{"compound": "bare Ru(0001)", "system": "reaction Ru(tmm)(CO)3 → Ru(tmm)(CO)2* + CO* (Ru(tmm)(CO)3 = tricarbonyl(trimethylenemethane)ruthenium) at a full inhibitor layer of butylamine (bound by BuNH2 → C4H10N* + ½ H2; 2.5 per nm²), less one molecule per cell,, 1.57 nm² cell", "method": "rev-vdW-DF2//r²SCAN+rVV10", "remark": "not checked against measurements", "ETS − E(separated reactants) [eV]": -3.27, "activation barrier from the adsorbed state [eV]": 0.12, "ΔETS = ETS(with inhibitor) − ETS(without inhibitor), best site on each surface [eV]": 0.07, "energy of the adsorbed products relative to the separated reactants [eV]": -3.56}
{"compound": "low-density non-crystalline InGaZnO4 (mass density 4.75 g/cm³)", "system": "O atom (bonded to 1 In and 2 Ga at 1.81 to 2.22 Å), melt-quench model no. 2, without defects", "method": "HSE06 on r²SCAN geometries", "remark": "such values missed their lab check; a learned potential made the glass", "¹⁷O quadrupolar coupling constant C_Q [MHz]": 5.63}
{"compound": "a free-standing (111) film of 5 cation layers cut from monoclinic (P21/c) HfO2", "system": "at +3% biaxial strain, bare", "method": "r²SCAN+rVV10", "remark": "the same calculation in HSE06 missed its lab check; the k-mesh can miss a band edge", "mean bulk-based ionization potential (IP) of the top and bottom surfaces [eV]": 7.15}
{"compound": "t-phase HfO2 (P42/nmc) with 6.25% Er (cation-site basis) and 1.56% compensating O vacancies (O-site basis)", "system": "-2% biaxial strain relative to the polar phase's (111) plane, lowest-energy orientation for this phase, one Hf30Er2O63 SQS cell", "method": "r²SCAN+rVV10", "remark": "this method missed its lab check; the tetragonal cell is distorted, and is tetragonal only on average", "average low-frequency dielectric constant at constant strain": 29.3, "static κ normal to the film at fixed strain, fourfold axis about 55° off the film normal": 27.9, "lowest eigenvalue of the clamped static dielectric tensor": 18.4, "intermediate principal component of the static permittivity tensor (clamped)": 32.7, "largest principal static dielectric constant at fixed strain": 36.9}
{"compound": "gas-phase dissociative ionization e⁻ + ScH(OMe)2 → ScH(OMe) + OCH3⁺ (rearranged) + 2 e⁻", "method": "ωB97M-V//ωB97X-D3(BJ)", "remark": "not checked against measurements", "Eth (thermochemical, 0 K) [eV]": 12.17}
{"compound": "bare Mo(110)", "system": "reaction Mo(NMe2)4 → C8H23MoN4* + H* (by C-H scission; Mo(NMe2)4 = tetrakis(dimethylamido)molybdenum) at a full inhibitor layer of aniline (bound by aniline → C6H6N* + ½ H2; 2.6 per nm²), 1.54 nm² cell", "method": "r²SCAN+rVV10", "remark": "not checked against measurements; other bonds change too; the inhibitors move aside, over an unknown barrier", "energy of the adsorbed products relative to the separated reactants [eV]": 0.42}
{"compound": "RuH(PF3)4* on mixed Ru/Si-terminated RuSi(110) (CsCl structure)", "method": "RPBE//rev-vdW-DF2", "remark": "the same calculation in rev-vdW-DF2 missed its lab check; some starts fell apart, so it may be short-lived", "energy of formation from Ru(s), HF(g), PH3(g) and H2(g) [eV]": -4.73}
{"compound": "hydroxylated hexagonal La2O3(0001) (10.0 OH nm⁻²)", "system": "reaction O-H* + Ta(NtBu)(NEt2)3 → O-Ta(NtBu)(NEt2)2* + HNEt2 (first ligand exchange), 1.20 nm² supercell", "method": "r²SCAN+rVV10", "zero-point energy correction to the adsorption energy before reaction [eV]": 0.01, "ZPE(separated products) − ZPE(separated reactants) [eV]": 0.04}
{"compound": "amorphous Al2O3 surface with an OH density of 7.2 nm⁻²", "system": "reaction O-H* + MoO2Cl2 → O-MoO2Cl* + HCl at a full inhibitor layer of CF3COOH (bound by CF3COOH + OH* → C2O2F3* + H2O; 3.6 per nm²), surface cell area 1.11 nm²", "method": "r²SCAN+rVV10", "remark": "not checked against measurements; one patch of a glass that a learned potential made; other bonds change too; the slab has a lower form", "energy of the adsorbed products relative to the separated reactants [eV]": -0.19, "reaction energy between isolated reactants and isolated products [eV]": 0.13}
{"compound": "molecule of N2 occupying an interstice in an amorphous oxide of In and Zn in the atomic ratio 1:3", "system": "site next to a void, relaxing at q = 0 to an N2 molecule with one N–Zn bond of 2.27 Å and no metal bond on the other N, Fermi level at the CBM, referenced to gas-phase N2", "method": "HSE06 (relaxed in HSE06)", "remark": "a learned potential made the glass; not checked against measurements; without dispersion; one site in one model", "E_f (q = 0) [eV]": 1.66}
{"compound": "CH4 on mono-Cl-terminated Ge(100)-(2×1), both dimer atoms carrying one Cl each", "system": "adsorbed as the whole molecule, 0.78 per square nanometre", "method": "ωB97M-V//r²SCAN+rVV10", "remark": "not checked against measurements", "adsorption energy E_ads (negative = exothermic) [eV]": -0.12}
{"compound": "α-quartz germanium dioxide", "system": "germanium-site antimony (Sb_{Ge}), dopant-favourable growth limit, (Δμ_Sb, Δμ_Ge) = (-0.57, -1.35) eV with respect to the elements", "method": "r²SCAN with HSE06 band edges", "remark": "not checked against measurements", "E_form at the VBM (q = +1) [eV]": -1.86, "E_form at the VBM (q = 0) [eV]": 1.98, "E_form at the VBM (q = -1) [eV]": 5.80, "midgap formation energy [eV]": 0.88}
{"compound": "substrate-free ZrO2 film with a thickness of 8 cation layers, cut parallel to the (110) plane of the polar Pca21 crystal", "system": "polar axis along c, 5 H2O adsorbed on each surface per 37 Å² cell", "method": "one-shot HSE06 on r²SCAN+rVV10 orbitals and geometries", "remark": "not checked against measurements; some molecules are loosely bound and turn easily; sensitive to the arrangement of H; the k-mesh can miss a band edge", "average ionization potential of the two surfaces [eV]": 6.58, "Eea averaged over the two sides [eV]": 0.81, "calculated bandgap energy (counting any surface states) [eV]": 5.77}
{"compound": "two-atom system of uncharged Ne and Mn in free space", "system": "zero of energy at infinitely separated atoms, lowest electronic state obtained", "method": "scalar-relativistic PBE0", "remark": "not checked against measurements", "interatomic potential energy U(r) at r = 1.5 Å [eV]": 5.310, "interatomic potential energy U(r) at r = 1.6 Å [eV]": 3.552, "interatomic potential energy U(r) at r = 1.8 Å [eV]": 1.749, "interatomic potential energy U(r) at r = 2 Å [eV]": 0.972, "interatomic potential energy U(r) at r = 2.2 Å [eV]": 0.581, "interatomic potential energy U(r) at r = 2.4 Å [eV]": 0.354}
{"compound": "surface reaction CH3O* → CH3* + O* on the Si-terminated PtSi(011) surface (axes b < a < c)", "method": "rev-vdW-DF2", "stretched C-O bond length in the TS geometry (bond breaking) [Å]": 2.12, "ν‡ (magnitude of the imaginary frequency, fixed slab) [1/cm]": 602, "net charge on the adsorbate at the saddle point (Bader partitioning) [e]": -1.04, "zero-point vibrational energy correction to the forward reaction barrier [eV]": -0.08}
{"compound": "antipolar Pbca phase of Hf0.5Zr0.5O2 with 6.25% Ge substitution on the cation sublattice", "system": "-1% biaxial strain relative to the polar phase's (001) plane, lowest-energy orientation for this phase, one Hf15Zr15Ge2O64 SQS cell", "method": "DFT (r2SCAN)", "remark": "not checked against measurements", "shortest lattice parameter of the pseudocubic cell [Å]": 4.978, "intermediate pseudo-cubic cell parameter [Å]": 5.070, "maximum pseudocubic lattice parameter [Å]": 5.249}
{"compound": "otherwise H-covered Si(001)-2×1 with unrebonded SB steps", "system": "reaction Cl* + H* → HCl(g) (recombinative desorption) at two neighbouring atoms of a step's edge (Ge-Cl and Ge-H), 4.73 nm² cell", "method": "HSE06-D3(BJ)//r²SCAN+rVV10", "remark": "r2SCAN+rVV10 missed its lab check on barriers; a spin crossing wasn't calculated; a state with two lone dangling bonds may have a lower, spin-polarized form; the saddle may be that of another motion", "activation energy Ea [eV]": 2.22, "reverse activation barrier measured from the adsorbed final state [eV]": 0.08}
{"compound": "the reaction Ir(MeCp)(chd)(g) + 9/4 (CH3)3CNH2(g) → Ir(s) + 75/8 C2H4(g) + 9/4 HCN(g)", "system": "chd: 1,3-cyclohexadiene", "method": "r²SCAN+rVV10//rev-vdW-DF2", "remark": "this method missed its lab check, putting depositions too far uphill", "E_elec(products) − E_elec(reactants) [eV]": 10.80, "reaction free energy at 200 °C with each gas at 1 bar [eV]": 3.20, "reaction free energy at 300 °C with each gas at 1 bar [eV]": 1.80, "reaction free energy at 400 °C with each gas at 1 bar [eV]": 0.41}
{"compound": "α-quartz SiO2", "space_group": "P3221", "system": "Cr on Si's site, net spin 3 μB at charge -1 and 4 μB at charge -2, in a metastable form at charge -2", "method": "DD-r²SCAN", "(-/2-) double acceptor level above the valence band [eV]": 8.88, "(-/2-) double acceptor level below the conduction band [eV]": 1.70}
{"compound": "gas-phase reaction Al(dmap)(CH3)2 → Al(CH3N(CH3)CH2CH(CH2)O)(CH3) + CH4", "system": "dmap: 1-dimethylamino-2-propoxide", "method": "PBE0-D3(BJ)", "abs(ν_imag) at the TS [1/cm]": 1427, "stretched C-H bond length in the TS geometry (bond breaking) [Å]": 1.551, "stretched Al-C bond length in the TS geometry (bond breaking) [Å]": 2.276, "carbon-hydrogen distance in the activated complex (bond being formed) [Å]": 1.394}
{"compound": "wurtzite gallium nitride", "system": "oxygen interstitial (O_{i}), most stable configuration of each charge state", "method": "DFT (r2SCAN)", "remark": "not checked against measurements", "lowest principal value of the force dipole tensor at defect charge q = 0 (positive when it dilates the crystal) [eV]": 7.1, "intermediate eigenvalue of the elastic dipole tensor in charge state 0 (positive for lattice expansion) [eV]": 12.6, "maximum eigenvalue of the elastic dipole tensor Pij for q = 0 (positive = expansive) [eV]": 19.1}
{"compound": "the gas-phase dissociative ionization e⁻ + CF3COOH → CF3 + HOCO⁺ + 2 e⁻", "system": "parent molecule: trifluoroacetic acid", "method": "CCSD(T)//ωB97X-D3(BJ)", "Eth (thermochemical, 0 K) [eV]": 11.90}
{"compound": "InBr3⁻ + C2H4⁺ ion-pair channel of gas-phase InBr3(C2H4) under electron impact", "method": "CCSD(T)//ωB97X-D3(BJ)", "remark": "not checked against measurements", "Eth (thermochemical, 0 K) [eV]": 8.54}
{"compound": "SiBrCl on Si-terminated h-MoSi2(10-11)", "method": "RPBE//rev-vdW-DF2", "remark": "the same calculation in rev-vdW-DF2 missed its lab check; some starts fell apart, so it may be short-lived", "formation energy (gas-phase reference states: HCl, SiH4, HBr, H2) [eV]": -1.71}
{"compound": "gas-phase dissociative ionization e⁻ + TiCp(OMe) → Ti(OMe) + Cp⁺ + 2 e⁻", "method": "r²SCAN-D4//ωB97X-D3(BJ)", "remark": "not checked against measurements; a ground state's spin is unsure", "Eth (thermochemical, 0 K) [eV]": 12.65}
{"compound": "pristine Cu(111) against a methylated amorphous SiO2 model of SiOCH bearing 2.8 Si-CH3 and 1.4 OH groups per nm²", "system": "initial uptake of hydridodimethylaluminium with no inhibitor, precursor partial pressure 10 Pa", "method": "transition-state theory on r²SCAN+rVV10 (no better than guessing on published processes)", "remark": "this method missed its lab check on sticking probabilities; first steps on ideal surfaces, not a film's selectivity; one patch of a glass that a learned potential made; the slab may have a lower form; this approach missed its lab check on selectivity; uptake on Cu(111) may be too high", "base-10 logarithm of the uptake rate on Cu(111) relative to SiOCH at 150 °C": 0.0, "base-10 logarithm of the uptake rate on Cu(111) relative to SiOCH at 250 °C": 0.0, "base-10 logarithm of the uptake rate on Cu(111) relative to SiOCH at 350 °C": 0.0}
{"compound": "substrate-free Hf0.5Zr0.5O2 film with a thickness of 6 cation layers, cut parallel to the (001) plane of the polar Pca21 crystal", "system": "polar axis c, Hf and Zr in alternate planes, 1×2 cell, with 2 × (OH⁻ added on the positive face and H⁺ added on the negative face), doped with 2 La for Hf and 1 O vacancy per 53 Å² cell, dopants in the middle layers", "method": "one-shot HSE06 on r²SCAN+rVV10 orbitals and geometries", "remark": "not checked against measurements; the doped film is only metastable", "E_sol (from h-La2O3, releasing m-HfO2) [eV per La]": 0.239}
{"compound": "gaseous CoMe(CO)3⁺", "system": "doublet, cation of: tricarbonyl(methyl)cobalt", "method": "ωB97X-D3(BJ)", "zero-point vibrational energy (ZPVE) [eV]": 1.671}
{"compound": "Si(111), with one OH on each top Si atom", "system": "etch step (*Si)3Si(OH) + HCl(g) → (*Si)3SiCl + H2O(g) (HCl replacing OH), 1.15 nm² cell", "method": "rev-vdW-DF2//r²SCAN+rVV10", "remark": "not checked against measurements", "ΔE_rxn with reactants and products at infinite separation [eV]": -0.22, "ΔE (separated reactants → adsorbed products) [eV]": -0.44, "E_des of the gaseous product [eV]": 0.22}
{"compound": "gas-phase EI fragmentation pathway LaCl3(PH3) + e⁻ → LaCl2(PH3) + Cl⁺ + 2e⁻", "method": "r²SCAN-D4//ωB97X-D3(BJ)", "remark": "not checked against measurements", "Eth (thermochemical, 0 K) [eV]": 18.37}
{"compound": "amorphous In-Ga-Zn oxide (In:Ga:Zn = 1:1:2)", "system": "O atom (bonded to 1 In and 3 Zn; to 1 Ga and 2 Zn without the defect; 2.38 Å from the defect) at interstitial H (charge -1; as a hydroxyl; nearest metals Zn at 2.4 Å, Zn at 2.5 Å, In at 2.7 Å, Zn at 2.8 Å and Zn at 3.3 Å)", "method": "DFT (r2SCAN)", "remark": "such values missed their lab check; a learned potential made the glass; metals trap two of the electrons, and in HSE06 such forms are almost never as stable as charge +1; includes a lasting rearrangement of the glass", "¹⁷O quadrupolar coupling constant C_Q [MHz]": 1.77, "quadrupolar asymmetry": 0.78}
{"compound": "short-circuited NiSi2(111)/AlN(0001)/NiSi2(111) capacitor with a wurtzite film and Si-terminated electrodes", "system": "8 cation monolayers, fluorite-structured NiSi2 epitaxially strained to the film, atomically sharp interfaces, single domain", "method": "PBEsol with a finer k-mesh on r²SCAN+rVV10 geometries", "remark": "the same calculation in r2SCAN+rVV10 missed its lab check; the electrode is strained by up to 5.8%; an electrode reconstructed; includes any change in the interface's bonding", "electron barrier with polarization pointing away from the electrode minus that with it pointing toward the electrode [eV]": -0.86}